Computed values

compound  case  method  remark  log10 of the net rate per site in s⁻¹ at 150 °C, ignoring competing reactions  log10 of the net rate per site in s⁻¹ at 250 °C, ignoring competing reactions  log10 of the net rate per site in s⁻¹ at 350 °C, ignoring competing reactions  log10 of the net rate per site in s⁻¹ at 450 °C, ignoring competing reactions
methyl-functionalized amorphous SiO₂ (model of SiOCH) with 2.8 Si-CH₃/nm² and 1.4 OH/nm²  reaction BuNH2 → C4H10N* + H* (by N-H scission, opening one of the surface's Si-O bonds; BuNH2 = butylamine), 1.45 nm² supercell, gas pressure 10 Pa  transition-state theory on r2SCAN+rVV10  this method missed its lab check on sticking probabilities; a lower path may exist; one patch of a glass that a learned potential made; the product can fall back, so it assumes a further step that takes 1 s; the slab may have a lower form; with estimated vibrations  -9.2  -10.0  -10.7  -11.2